DFT results

Task: estimate the r2SCAN meta-GGA result for AuIr₂Mg₈ in C2/m, No. 12.
Answer: absorptive part of the interband relative permittivity at 0.5 eV 79, absorptive part of the interband relative permittivity at 0.75 eV 50, absorptive part of the interband relative permittivity at 1 eV 34, absorptive part of the interband relative permittivity at 1.25 eV 27, absorptive part of the interband relative permittivity at 1.5 eV 24 and absorptive part of the interband relative permittivity at 2 eV 17